First-principles data

In4Al2N4AsP (Cm) was studied in MS2 (remark: doubtful: it includes the strain energy of another functional's geometry), where its energy of mixing from In2AlN2P and In2AlN2As in the Cm structure equals 3.825 meV/atom.